Simulation summary

Task: estimate the ωB97M-V//ωB97X-D3(BJ) result for the gas-phase ligand exchange SiH2Cl2 + SiH2I2 → SiHCl2I + SiH3I.
Answer: ratio of the Eckart tunneling-corrected to the uncorrected rate constant for the highest TS at 100 °C 1, ratio of the Eckart tunneling-corrected to the uncorrected rate constant for the highest TS at 200 °C 1, ratio of the Eckart tunneling-corrected to the uncorrected rate constant for the highest TS at 300 °C 1 and ratio of the Eckart tunneling-corrected to the uncorrected rate constant for the highest TS at 400 °C 1

Q: What does ωB97M-V//ωB97X-D3(BJ) give for the vapor-phase conversion of Al(CH3)2Cl and SiH2Cl2 into Al(CH3)Cl2 and SiH2ClCH3 by exchange of ligands?
A: The ratio of the Eckart tunneling-corrected to the uncorrected rate constant for the highest TS at 100 °C is 1, the ratio of the Eckart tunneling-corrected to the uncorrected rate constant for the highest TS at 200 °C is 1, the ratio of the Eckart tunneling-corrected to the uncorrected rate constant for the highest TS at 300 °C is 1 and the ratio of the Eckart tunneling-corrected to the uncorrected rate constant for the highest TS at 400 °C is 1.

Q: What does ωB97M-V//ωB97X-D3(BJ) give for the gas-phase oxidative addition RhCl(CO)2 + CH4 → RhH(CH3)Cl(CO)2?
A: The ratio of the Eckart tunneling-corrected to the uncorrected rate constant for the highest TS at 100 °C is 1.5, the ratio of the Eckart tunneling-corrected to the uncorrected rate constant for the highest TS at 200 °C is 1.3, the ratio of the Eckart tunneling-corrected to the uncorrected rate constant for the highest TS at 300 °C is 1.2 and the ratio of the Eckart tunneling-corrected to the uncorrected rate constant for the highest TS at 400 °C is 1.1.

Q: What does ωB97M-V//ωB97X-D3(BJ) give for the gas-phase reaction Ru(C2H5)Cp(CO)2 + SiCl(OSiH3)3 → RuCpCl(CO)2 + Si(OSiH3)3(CH2CH3) (second reactant: a molecular model of a chloride; surface modeled: silica)?
A: The ratio of the Eckart tunneling-corrected to the uncorrected rate constant for the highest TS at 100 °C is 1, the ratio of the Eckart tunneling-corrected to the uncorrected rate constant for the highest TS at 200 °C is 1, the ratio of the Eckart tunneling-corrected to the uncorrected rate constant for the highest TS at 300 °C is 1 and the ratio of the Eckart tunneling-corrected to the uncorrected rate constant for the highest TS at 400 °C is 1.

Task: estimate the ωB97M-V//ωB97X-D3(BJ) result for the gas-phase ligand exchange MoH2Cp2 + BCl3 → MoHCp2Cl + BHCl2.
Answer: ratio of the Eckart tunneling-corrected to the uncorrected rate constant for the highest TS at 100 °C 1.1, ratio of the Eckart tunneling-corrected to the uncorrected rate constant for the highest TS at 200 °C 1, ratio of the Eckart tunneling-corrected to the uncorrected rate constant for the highest TS at 300 °C 1 and ratio of the Eckart tunneling-corrected to the uncorrected rate constant for the highest TS at 400 °C 1

Task: estimate the ωB97M-V//ωB97X-D3(BJ) result for the homogeneous gas reaction in which Mo(CO)5 oxidatively adds SiH4 to afford MoH(SiH3)(CO)5.
Answer: ratio of the Eckart tunneling-corrected to the uncorrected rate constant for the highest TS at 100 °C 1, ratio of the Eckart tunneling-corrected to the uncorrected rate constant for the highest TS at 200 °C 1, ratio of the Eckart tunneling-corrected to the uncorrected rate constant for the highest TS at 300 °C 1 and ratio of the Eckart tunneling-corrected to the uncorrected rate constant for the highest TS at 400 °C 1

Task: estimate the ωB97M-V//ωB97X-D3(BJ) (ωB97X-V for some structures) result for the gas-phase reaction MoOCl4 + SiH(OSiH3)3 → MoO(Si(OSiH3)3)Cl3 + HCl (second reactant: a molecular model of a hydride; surface modeled: silica).
Answer: ratio of the Eckart tunneling-corrected to the uncorrected rate constant for the highest TS at 100 °C 1.7, ratio of the Eckart tunneling-corrected to the uncorrected rate constant for the highest TS at 200 °C 1.4, ratio of the Eckart tunneling-corrected to the uncorrected rate constant for the highest TS at 300 °C 1.2 and ratio of the Eckart tunneling-corrected to the uncorrected rate constant for the highest TS at 400 °C 1.2

Task: estimate the ωB97M-V//ωB97X-D3(BJ) result for the gas-phase protolysis CoCp(CO)2 + HCOOH → Co(HCOO)(CO)2 + CpH.
Answer: Eckart tunneling coefficient at the highest-lying TS of the triplet channel at 100 °C 2, Eckart tunneling coefficient at the highest-lying TS of the triplet channel at 200 °C 1.6, Eckart tunneling coefficient at the highest-lying TS of the triplet channel at 300 °C 1.4 and Eckart tunneling coefficient at the highest-lying TS of the triplet channel at 400 °C 1.3